Simulation summary

Formula; System; Method; Remark; C_Q(⁶⁷Zn) [MHz]
a-InGaZnO4 obtained at a quenching rate of 270 K ps⁻¹; "Zn atom (bonded to 5 O; to 4 O without the defect; 2.56 Å from the defect) at interstitial H (charge +1; as a hydroxyl; nearest metals Zn at 2.2 Å, Ga at 2.4 Å, Zn at 2.6 Å, Zn at 2.7 Å and In at 2.7 Å)"; HSE06 on r²SCAN geometries; "such values missed their lab check; a learned potential made the glass"; 12.3